- In<sub>3</sub>PAs<sub>2</sub> (Pm, #6), Pm site ordering, fraction of unlike pairs = 50%: PET-OMat-S (machine-learned potential) energy relative to the Pm order with 44% unlike pairs 0.767 meV/atom
- LaPd (P63/mmc): MACE-MPA-0 (machine-learned potential) formation energy -0.76 eV per atom; vs experiment: LaPd (Cmcm): formation enthalpy -150 kJ/mol (298 K, high temperature calorimetry)
- Li<sub>3</sub>AsSe<sub>4</sub> (P-43m, #215): HSE06 calculated band gap 1.10 eV
- C<sub>18</sub>H<sub>10</sub>Cl<sub>2</sub>O<sub>2</sub>S<sub>2</sub> (P-1, #2): r²SCAN+rVV10 formation energy -0.15 eV per atom